formula  symmetry  case  theory  remark  result
InBiSeTe<sub>2</sub>  -  2D sheet  DFT-HSE06  -  calculated electronic band gap 1.19 eV
tungsten telluride  -  2D sheet, two layers, turned 180°, Te over a hollow  rev-vdW-DF2  -  ionization energy 4.92 eV
Al<sub>2</sub>CuCo  P2<sub>1</sub>  -  DFT-PBEsol  -  density of states within about 0.4 eV of the Fermi energy 0.398 states/eV per atom
Ta<sub>2</sub>Zr<sub>2</sub>C<sub>2</sub>PN  P4/mmm  3 + 3 superlattice  MACE-MPA-0 (machine-learned potential)  -  ΔE<sub>f</sub> -0.80 eV/atom
BiSnSbS<sub>4</sub>  -  2D sheet, two layers, parallel, S over S  PBE0@PBE  doubtful  electron affinity χ 4.74 eV
HfSeTe  -  2D sheet, two layers, parallel, Te over Se  PBE+D3(BJ)  -  a-axis length 3.809 Å; average nearest-neighbor distance ⟨d<sub>NN</sub>⟩ 2.735 Å; thickness between the outermost atoms 10.41 Å; interlayer separation d (center to center) 7.040 Å
InGaAl2P4  Pm  2 + 2 superlattice  DFT (LDA)  -  density 3.565 g/cm3; average nearest-neighbor distance ⟨d<sub>NN</sub>⟩ 2.366 Å; a-axis length 6.742 Å; cell parameter along the b axis 3.897 Å; lattice constant c 12.85 Å; β (conventional cell) 90.08 °
SnTaBa<sub>2</sub>O<sub>6</sub>  P4/mmm  -  DFT-r2SCAN  -  ΔE<sub>f</sub> -2.83 eV/atom
VSSe  -  2D sheet, two layers, turned 180°, Se over V  rSCAN  -  magnetic moment per atom 0.31 μB per atom
Y<sub>2</sub>Te<sub>2</sub>Se  -  2D sheet  DFT-HSE06  -  electron affinity χ 4.85 eV
Th<sub>2</sub>N<sub>2</sub>BrCl  P2<sub>1</sub>/m  2 + 2 superlattice  DFT-r2SCAN  doubtful  direction-averaged hole mass m<sub>h</sub> (harmonic mean) 1.153 mₑ
GaIn<sub>2</sub>N<sub>3</sub>  P3m1  -  DFT-PBEsol  -  atomic volume 14.1 Å^3/atom
NiCoFe<sub>2</sub>B<sub>4</sub>  Pm  2 + 2 superlattice  DFT-PBE  -  density of states within about 0.4 eV of the Fermi energy 0.589 states/eV per atom; spin polarisation of the electronic states near the Fermi level -37.82 %; maximum local spin moment 0.911 μ_B
Cu<sub>3</sub>TeSe  P4mm  1 + 1 superlattice  PET-OMat-S (machine-learned potential)  -  stiffness matrix element C44 21.42 GPa; ω<sub>max</sub>(Γ) of the simulation cell 204.9 1/cm; Voigt-Reuss-Hill Poisson ratio ν<sub>VRH</sub> 0.344; longitudinal acoustic velocity (polycrystalline average) 3.748 km/s; v<sub>t</sub> (polycrystal) 1.829 km/s; elastic-constant Debye temperature T<sub>D</sub> 232.8 K
Ni<sub>3</sub>Co<sub>3</sub>Fe<sub>2</sub>  P-4m2  -  PET-OMat-S (machine-learned potential)  -  atomic volume 11.0 Å^3/atom
cubic barium plumbate  Pm-3m  -  DFT-r2SCAN  doubtful  density of states within about 0.4 eV of the Fermi energy 0.096 states/eV per atom